DFT results

At the r²SCAN level, orthorhombic Mg₂Ni₂Si(100) (Immm, orthorhombic) shows a H₂ dissociated-state energy with the fragments next to each other (r2SCAN meta-GGA) of -1.73 eV.